Simulation summary

crystal, space group, case, theory, remark, result
clean (001) surface of anatase TiO2, -, "etch step CHF3(g) → CF2 (near the surface, with no covalent bond to it) + F (on 1 Ti) + H (on 1 O), with the surface's Ti-O parted (CHF3 breaking its C-F bond), A = 1.28 nm² per surface cell", RPBE//r²SCAN+rVV10, "not checked against measurements; the surface is metastable, as it has a lower form", E_ads before reaction (negative = bound) 0.09 eV; product energy with respect to the separated reactants 0.43 eV
Ru, P63/mmc, "cleavage through a sheet of Ta on Ru sites in the (0001) plane, 3.95 Ta per nm² or 1 per 4 primitive cells of the plane, neutral cell, cut between atomic planes 2.13 Å apart", r²SCAN+rVV10 on r²SCAN geometries, not checked against measurements, "change in unrelaxed cleavage energy per Ta atom with respect to the pristine crystal -0.05 eV; critical stress σ_c for rigid cleavage, estimated at the r²SCAN peak-stress opening 41.4 GPa; relative shift of the maximum traction from the pure-crystal value, estimated at the opening of maximum traction in r2SCAN -1.4 %"
180° wall with an (010) wall plane in the polar o-phase (Pca2_1) of Hf0.75Zr0.25O2, -, "with the tetragonal pattern reversed and the polar layers in register, which is locally Pbca, cations ordered with one Zr in each 12-atom cell", HSE06 on r²SCAN+rVV10 geometries, not checked against measurements, domain wall formation energy per unit area -16.5 mJ/m²
"I adsorbed on clean ZrN(100), coverage 4.8 nm⁻²", -, "removal of one surface atom as ZrI4(g), A = 0.84 nm² per surface cell", r²SCAN+rVV10, not checked against measurements; an upper bound, "lowest removal energy found among the sites, with any ligands supplied by the surface 7.29 eV"
In-Zn-O in the amorphous phase (In:Zn at. ratio 1:2), -, "O atom (bonded to 2 In and 1 Zn at 1.92 to 2.08 Å), quenched, defect-free, sample ID 5", r²SCAN with semicore states, "such values missed their lab check; a learned potential made the glass; the sign means little, as η is near 1", ¹⁷O quadrupole coupling constant (C_Q) 4.41 MHz
"hydroxylated α-cristobalite SiO2(101) (single silanols, 4.9 OH/nm²)", -, "O atom (in CHCoO2; bonded to C and Co; one of 2 alike) of the adsorbed product of the step O-Co(C5H5)* + HCOOH → O-Co(O2CH)* + CpH (earlier: CoCp2 binds at O-H and loses Cp as CpH), surface coverage 0.61 nm⁻²", PBEsol ΔSCF on r²SCAN+rVV10 geometries, not checked against measurements; the product may have lower forms, O 1s binding energy shift relative to O bonded to C in gas-phase HCOOH -0.83 eV
bare (001)-oriented monoclinic HfO2 surface, -, "ordered monolayer of the thiol C6H5F9S (R-SH → RS* + H*, R = 1H,1H,2H,2H-perfluorohexyl, H* on a surface anion), coverage 2.53 molecules nm⁻², 2 per surface cell", optB88-vdW on rev-vdW-DF2 geometries, this kind of calculation missed its lab check; such changes were mostly too negative; the surface may rebuild to a lower form, "work function shift ΔΦ on coating (vacuum-level step, excluding band bending) -0.12 eV"
bare GaN(10-10), -, "C atom (in C6H18HfN3; bonded to 3 H and N; one of 6 alike) of the adsorbed product of the step Hf(NMe2)4 → Hf(NMe2)3* + NMe2*, coverage 1.01 per nm²", r²SCAN ΔSCF on r²SCAN+rVV10 geometries, not checked against measurements; the product may have lower forms, "core-level shift of C 1s, referenced to C bonded to 3 H and N in isolated Hf(NMe2)4, mean of 8 such atoms 0.44 eV; initial-state part of the C 1s shift relative to C bonded to 3 H and N in gaseous Hf(NMe2)4, a mean over 8 such atoms 1.53 eV; final-state (screening) contribution to the C 1s core-level shift relative to C bonded to 3 H and N in gaseous Hf(NMe2)4, a mean over 8 such atoms -1.09 eV"
H-passivated Si(100)-2×1 surface made up of H–Si–Si–H dimers, -, "band of the twist of CH2 bonded to C and N (mixed with the rock of CH3 bonded to C; wag of CH2 bonded to C and N; 6 modes per cell) at the reacting site after the step Si-H* + Hf(NEt2)4 → Si-Hf(NEt2)3* + HNEt2, A_cell = 1.2 nm²", DFT-PBEsol, not checked against measurements; the product may have lower forms, IR intensity per cell with the field normal to the surface 19 km/mol
a-InGaZnO4 (cooling rate 3 K/ps), -, "O atom (bonded to 2 Ga and 2 Zn; to 1 Ga and 2 Zn without the defect; 3.17 Å from the defect) at an O vacancy holding one H (charge -1; as H on metal; the missing O was bonded to 2 In and 2 Zn; nearest metals In at 1.7 Å, Zn at 1.9 Å, In at 2.1 Å, Zn at 2.4 Å and Ga at 3.4 Å)", HSE06 on r²SCAN geometries, "such values missed their lab check; a learned potential made the glass; it may ionize in a larger cell; metals trap two of the electrons, and in HSE06 such forms are almost never as stable as charge +1", ¹⁷O quadrupole coupling constant (C_Q) 1.97 MHz
wurtzite ZnO, P63mc, "Ag on Zn's site next to interstitial Li, charge +1, Cs symmetry, local vibrational mode: the 2nd highest of 5", DFT (r2SCAN), "its lab check passed, but had no case like this; may lie within the host's longitudinal optical band", Δω_harm (⁷Li → ⁶Li at the defect) 9.4 cm-1
"Ga2O3(010) (β phase, bare surface)", -, "ligand transfer O* + Htfac → O-H* + tfac* (tfac = trifluoroacetylacetonate), which hands tfac to a top Ga atom (originally bonded to 3 O), A = 1.37 nm² per surface cell", rev-vdW-DF2//r²SCAN+rVV10, "not checked against measurements; the surface is metastable, as it has a lower form", "E_ads before reaction (negative = bound) -1.32 eV; product energy with respect to the separated reactants -2.58 eV; reaction energy from the separated reactants to the product, in the surface's lowest form found -3.06 eV"
amorphous Si3N4 with NH2 and NH surface densities of 4.3 and 4.3 nm⁻², -, "etch step (*N)SiF3 + HF(g) + NH3(g) → *NH + NH3(g) + SiF4(g) (HF breaking the last Si-N back bond, with NH3 as the proton's relay; once the site has reacted with 2 HF), Si site with initial Si-F bond lengths of 1.57, 1.58 and 1.59 Å and Si-N of 1.68 Å, cleavage of the 1.68 Å bond, 1.16 nm² surface cell", RPBE//r²SCAN+rVV10, "r2SCAN+rVV10 missed its lab check on barriers; a higher saddle may lie on the way; a lower path may exist; its edge-sharing tetrahedra may be unusually reactive; one patch of a glass that a learned potential made; one site of one small amorphous model; the reference surface relaxed to a lower form; the surface is metastable, as it has a lower form", intrinsic activation barrier (referenced to the adsorbed reactants) 2.87 eV; transition-state energy minus the sum of the isolated reactant energies 2.04 eV; transition-state energy relative to the adsorbed products 3.62 eV
interstitial H in amorphous In-Ga-Zn-O with an In:Ga:Zn atomic ratio of 1:4:1, -, "structure 6, 174 atoms per cell", HSE06 (relaxed in HSE06) + transition-state theory with r²SCAN prefactors, "a learned potential made the glass; the activation energy is too high, to judge by measurements", "log D_0 (base 10, D_0 in cm²/s) from the Arrhenius relation D = D_0 exp(-E_a/kT), q = +1, 100 to 400 °C -1.0"
Mo, Im-3m, "W_Mo + H_i defect complex, supercell of 108 sites, pair distance 1.84 Å, 2 shared host neighbours, H with 3 neighbouring Mo", DFT (r2SCAN), -, change in relaxation volume upon pair formation 0.0 Å³; max. displacement of a matrix atom 0.08 angstrom; net Bader charge of tungsten -0.06 e; nearest W–Mo separation 2.69 angstrom; distance of the tungsten atom from its nominal lattice position 0.07 angstrom; net Bader charge of hydrogen -0.53 e
CW, P-6m2, "random substitution of tungsten by titanium, concentration 6% on the tungsten sublattice, 2.9 per 100 sites overall, frozen ions, orientationally averaged", LDA + Kubo-Greenwood on PBEsol geometries, the extrapolation to zero broadening is over 20% unsure, residual electrical resistivity 32.5 micro-ohm cm; residual resistivity per unit defect concentration 11 μΩ cm per % of sites
"fluorinated monoclinic HfO2(-111), with 18.3 F per nm²", -, "reaction Hf(C2H5)3* + F* + C2H6(g) → Hf(C2H5)4* + HF(g) at a top Hf atom (originally bonded to 6 F; already out on the surface, 6.3 Å from its lattice site), in a rebuilt form of the surface, 1.31 nm² cell", ωB97M-V//r²SCAN+rVV10, "not checked against measurements; includes a rearrangement of the surface; the surface has many rebuilt forms, and lower ones may exist; the surface is metastable, as it has a lower form", ΔE_rxn for the ligand-uptake step 3.33 eV
hexagonal La2O3, -, "point defect C_La, spin-polarized, total moment 0 μB at charge state -1 and 1 μB at charge state -2, not the lowest-energy structure but a metastable one at charge state -1", hybrid DFT (HSE06), it has rearranged away from the named sites; one charge is never the lowest (negative U); the same atoms are lower as another defect; such values missed their lab check, "E(q = -1, R_eq of q = -2) − E(q = -1, R_eq of q = -1) 1.36 eV; electron–phonon coupling strength (Huang–Rhys factor) in charge state -1, from the geometry of charge state -2 43; energy of the effective phonon mode at charge -1, 1D configuration coordinate for the -1/-2 transition 28 meV; energy of the effective phonon mode at charge -2, 1D configuration coordinate for the -1/-2 transition 29 meV"
aqueous [TiF5(H2O)]⁻/[TiF5(H2O)]²⁻ couple, -, -, PBE0-D3(BJ)/SMD//B3LYP-D4 with no outer waters and a literature proton hydration energy, the same calculation in ωB97M-V/SMD missed its lab check; the method's mean absolute error on like measurements is 0.38 V, standard reduction potential on the SHE scale -1.27 V
an O vacancy holding one H in amorphous In-Ge oxide (In:Ge = 5:1), -, "mean over sites, Fermi level at the conduction band minimum, against ½O2 and ½H2", DFT (r2SCAN), "a learned potential made the glass; not checked against measurements; some of its traps are shallow in r2SCAN, and may ionise in a larger cell", formation energy of the defect in the -1 charge state 4.85 eV
non-crystalline Si2N2O, -, "reaction Si-N + HCl → Si-Cl + H-N of one molecule with one Si-N bond, one 1.72 Å bond picked for low TS energy and forming Si–N–Si angles of 87° and 122°, with 1 O and 3 N on the attacked Si and 3 Si on the leaving N", PBE0-D3(BJ) on r²SCAN+rVV10 geometries, not checked against measurements; a learned potential made the glass, insertion energy of the intact molecule from the gas phase to a site beside the bond in the empty glass 0.19 eV
In-Ga-O in the amorphous phase (In:Ga at. ratio 2:1), -, "In atom (bonded to 6 O at 2.06 to 2.53 Å), quenched, defect-free, sample ID 3", r²SCAN with semicore states, "such values missed their lab check, which had only other elements; a learned potential made the glass; the sign means little, as η is near 1", ¹¹⁵In quadrupolar coupling constant C_Q 195 MHz
In-Zn-O in the amorphous phase (In:Zn at. ratio 1:3), -, "In atom (bonded to 6 O; 3.46 Å from the defect) at interstitial H (charge -1; as H on metal; nearest metals Zn at 1.6 Å, Zn at 1.7 Å, Zn at 2.0 Å, Zn at 2.6 Å and Zn at 3.4 Å)", LAK on r²SCAN geometries, "such values missed their lab check, which had only other elements; a learned potential made the glass; usually not the lowest form at this charge; the sign means little, as η is near 1", ¹¹⁵In quadrupolar coupling constant C_Q 229 MHz
"hydrogen interstitial defect in a-Ga-Zn-O, Ga/Zn = 2/1", -, "structure 7, 168 atoms per cell", HSE06 + transition-state theory with r²SCAN prefactors, "a learned potential made the glass; the activation energy is too high, to judge by measurements", "activation energy of the defect's diffusivity at charge +1, 100 to 400 °C 0.95 eV; log D_0 (base 10, D_0 in cm²/s) from the Arrhenius relation D = D_0 exp(-E_a/kT), q = +1, 100 to 400 °C -2.7"
2H-AlN, -, "point defect Ir_Al, charge -1, spin 3/2, about C3v symmetry, nucleus: Ir with 4 N at 2.10 to 2.14 Å, part of the defect and with the most spin", hybrid DFT (HSE06), "transition-metal guests' couplings missed their lab check; the orbital term is left out, and may be large; the isotropic part lacks core polarization; in a test radical the isotropic part was over 25% off the all-electron value", anisotropic ¹⁹³Ir hyperfine constant b (A∥ = a + 2b) 1.36 MHz
"missing O atom with F added, near the boundary of amorphous Al2O3 on amorphous SiO2", -, 0.5 Å from interface 2 on the amorphous Al2O3 side, hybrid DFT (HSE06), one site in one model, "total spin magnetic moment (q = 0) 1 μB; minimum bond length at the F atom (F–Al bond), charge state 0 1.736 angstrom; IAO charge on the fluorine atom (q = 0) -0.49 e; max. Hirshfeld spin per atom (Al, q = 0) 0.28 μB"
"a-SiO2 (1 OH per 6 Si, Si36O75H6 supercell)", -, "reaction Si-O + HBr → Si-Br + H-O of one molecule with one Si-O bond, reactant complex, one 1.61 Å Si–O bond chosen for a low-energy product, attacked Si bonded to 4 O, leaving O bonded to 2 Si at 141° to the reacting bond", r²SCAN+rVV10, the glass is a bond-switching model, distance between the attacked Si and the leaving O 1.62 angstrom; interatomic distance from the attacked Si center to the Br of the reacting molecule 3.76 angstrom; interatomic distance between the reacting molecule's Br and the migrating H 1.43 angstrom; r(leaving O···transferred H) 2.28 angstrom
Cl transfer to the surface (Al(CH3)3Cl* → Al(CH3)3* + Cl*) on the Al-terminated Al3Ta(110) slab with a preadsorbed C layer of 8.6 atoms nm⁻², -, lateral cell area: 1.4 nm², rev-vdW-DF2, this method missed its lab check on clean surfaces' barriers; the layer has a lower arrangement that the search missed; the surface itself rearranges; counts from the reactant's rearranged layer; may include a further rebuilding of the surface; the clean surface's value is doubtful, "transition-state destabilization relative to the clean surface, both energies referenced to the gas (positive = less stable) -0.78 eV"
elementary step AlHF2* + * → AlHF* + F* on Pt(111), -, -, optB88-vdW//rev-vdW-DF2, the same calculation in rev-vdW-DF2 missed its lab check; no saddle was found on the path, "barrier along the proposed path, relative to the adsorbed reactant 1.27 eV; apparent barrier along the proposed path, referenced to the gas-phase reactant 0.30 eV"
"amorphous mixed oxide of indium, gallium and zinc in the atomic proportions 5:1:6", -, "O atom (neighbours Zn at 1.96 Å (which has 4 O), Zn at 2.02 Å (4 O), Zn at 2.08 Å (3 O), In at 2.26 Å (6 O); 2.35 Å from the defect) at an O vacancy (charge 0; the missing O was bonded to 4 Zn; nearest metals Zn at 1.6 Å, Zn at 1.6 Å, Zn at 1.7 Å, Zn at 2.1 Å and Ga at 3.5 Å)", LAK on r²SCAN geometries, such values missed their lab check; a learned potential made the glass, ¹⁷O quadrupole coupling constant (C_Q) -1.50 MHz; EFG asymmetry parameter η 0.55
amorphous HfO2 between Pt(111) electrodes, -, "interstitial O (2.9 Å into the electrode from the electrode's outer plane; nearest its centre are O at 0.0 Å, Pt at 2.0 Å and Pt at 2.0 Å) in a stack", PBEsol on r²SCAN geometries, "atoms' shifts narrowly missed their lab check; one small model of the interface; the stack has a lower, rebuilt form; includes a wider rearrangement of the stack", "mean defect-induced chemical shift of the platinum 4f binding energy (initial state, 2 atoms, lower-valued of 2 environments at 2.0 Å from the defect centre) 0.33 eV; defect-induced Pt 4f core-level binding energy shift (initial-state approximation, single atom at 2.0 Å from the defect centre, higher-valued of 2 groups there) 0.43 eV; initial-state contribution to the defect-induced Pt 4f binding-energy shift of an atom 2.1 Å from the defect's center 0.26 eV; initial-state contribution to the defect-induced Pt 4f binding-energy shift of an atom 3.1 Å from the defect's center 0.02 eV; mean defect-induced chemical shift of the platinum 4f binding energy (initial state, 5 atoms, lower-valued of 2 environments at 3.2 Å from the defect centre) -0.05 eV; defect-induced Pt 4f core-level binding energy shift (initial-state approximation, single atom at 3.2 Å from the defect centre, higher-valued of 2 groups there) -0.02 eV"
the aqueous oxidation of the Al-Sb bond of Al(OH)2(H2O)-SbH2 (a cluster model of AlSb) by H2O2, -, "3 further explicit waters, etchant at 1 mol/L, multistep oxidation", ωB97M-V/C-PCM//B3LYP-D4, "this method missed its lab check; the metal has fewer neighbors than in many solids, so may react far more easily than its film; the metal may hold too few waters; ωB97M-V's barriers on metals are below measured ones", "effective activation Gibbs energy at 25 °C (maximum rise above the lowest preceding minimum, reactants included) 40.4 kJ mol⁻¹; lg(k/s⁻¹) per bond from Eyring theory at 25 °C and c(etchant) = 1 mol/L 5.7"